Computed values

| compound | space group | system | theory | remark | result |
|---|---|---|---|---|---|
| Fe<sub>3</sub>Al<sub>2</sub> intermetallic | Fdd2, No. 43 | (010) slab, 9.2 Å film | HISS | - | D(E) averaged from about 0.2 eV below to about 0.2 eV above E<sub>F</sub> 0.246 states/eV per atom; spin polarization P close to the Fermi level 4.61 %; largest single-site spin moment (m<sub>max</sub>) 2.997 μ_B |
| BiSbSi<sub>2</sub>O<sub>7</sub> | C2, No. 5 | - | r2SCAN meta-GGA | - | directionally averaged hole effective mass (harmonic mean) 1.083 m₀ |
| MgSnAt<sub>4</sub> | - | 2D form | r2SCAN meta-GGA | - | ionization potential 5.4 eV |
| TiW<sub>2</sub>Mn intermetallic | F-43m, No. 216 | (110) slab, 8.6 Å film | rMS-RPBEl | doubtful: it includes the strain energy of another functional's geometry | specific surface energy 2.8 J/m² |